{"formula": "SbSeCl", "sg": "C2/m", "xc": "r2SCAN+D3(BJ)-ATM", "electron band mass [mₑ]": 0.36}
{"formula": "In3VO4", "sg": "Imm2", "xc": "SCAN", "electron band mass [mₑ]": 0.79}
{"formula": "SnPtSe4", "sg": "C2/m", "case": "isolated sheet, 3-layer", "xc": "r2SCAN+rVV10", "electron band mass [mₑ]": 0.42}
{"formula": "InSbGeTe4", "sg": "R3m", "xc": "r2SCAN+rVV10", "remark": "doubtful: the gap is so narrow that the bands may be inverted", "electron band mass [mₑ]": 0.17}
{"formula": "Cs5F4Cl", "sg": "C2/m", "xc": "GGA-PBEsol", "electron band mass [mₑ]": 0.41}
{"formula": "Ga3AlP2As2", "sg": "Pm", "xc": "r²SCAN", "electron band mass [mₑ]": 0.14}
{"formula": "WMoSSe3", "sg": "P21/m", "case": "isolated sheet, 2-layer", "xc": "HISS", "remark": "doubtful", "electron band mass [mₑ]": 0.78}
{"formula": "KNa4I5", "sg": "Immm", "xc": "WC", "electron band mass [mₑ]": 0.28}
{"formula": "NaCu3ZrTe2S2", "sg": "Cmm2", "xc": "LMBJ", "electron band mass [mₑ]": 1.03}
{"formula": "YHBrI", "sg": "P-3m1", "xc": "r2SCAN+D3(BJ)", "remark": "doubtful: differences from other cells or methods may come from unequal k-meshes, smearings or other settings", "electron band mass [mₑ]": 0.95}
{"formula": "HgTeSe2", "sg": "C2/m", "xc": "HSEsol", "electron band mass [mₑ]": 0.24}
{"formula": "YAgS2", "sg": "P2/m", "xc": "r²SCAN", "remark": "doubtful", "electron band mass [mₑ]": 0.81}
{"formula": "Y4ScAlO9", "sg": "P21/c", "xc": "AM05", "electron band mass [mₑ]": 0.59}
{"formula": "Cs2Rb2K4Pd3PtTe8", "sg": "P1", "xc": "r²SCAN", "remark": "doubtful", "electron band mass [mₑ]": 0.51}
{"formula": "CsICl6", "sg": "R-3m", "xc": "DFT-LDA", "remark": "doubtful", "electron band mass [mₑ]": 0.49}
{"formula": "YWN3", "sg": "C2/m", "xc": "r2SCAN+SOC", "electron band mass [mₑ]": 0.47}